Simulation summary

formula & functional & remark & result \\
\hline
substitutional nitrogen impurity (N_O) in an amorphous oxide of In and Zn in the atomic ratio 1:5 & HSE06 & a learned potential made the glass; not checked against measurements, and a related check on crystals missed; the sites that gave a value needn't be typical & standard deviation over sites of the reaction energy of filling the O vacancy (from ½N2, charge 0 when empty and -1 when filled, Fermi level at the conduction band minimum) 0.39 eV; standard deviation over sites of the reaction energy of filling the O vacancy (from ½N2, charge +2 when empty and -1 when filled, Fermi level at the conduction band minimum) 0.72 eV \\
fluorine substituting for oxygen in amorphous indium gallium zinc oxide (In:Ga:Zn = 3:2:1) & HSE06 & a learned potential made the glass; not checked against measurements & standard deviation over sites of the reaction energy of filling the O vacancy (from ½F2, charge 0 when empty and +1 when filled, Fermi level at the conduction band minimum) 0.33 eV; standard deviation over sites of the reaction energy of filling the O vacancy (from ½F2, charge +2 when empty and +1 when filled, Fermi level at the conduction band minimum) 0.31 eV \\
fluorine substituting for oxygen in amorphous InGaZnO4 with a low density of 4.75 g/cm³ & r2SCAN & a learned potential made the glass; not checked against measurements; the sites that gave a value needn't be typical & standard deviation over sites of the reaction energy of filling the O vacancy (from ½F2, charge +2 when empty and +1 when filled, Fermi level at the conduction band minimum) 0.45 eV \\
nitrogen substituting for oxygen in amorphous indium gallium zinc oxide (In:Ga:Zn = 2:3:1) & HISS & a learned potential made the glass; not checked against measurements, and a related check on crystals missed; the sites that gave a value needn't be typical & standard deviation over sites of the reaction energy of filling the O vacancy (from ½N2, charge 0 when empty and -1 when filled, Fermi level at the conduction band minimum) 0.60 eV; standard deviation over sites of the reaction energy of filling the O vacancy (from ½N2, charge +2 when empty and -1 when filled, Fermi level at the conduction band minimum) 1.05 eV \\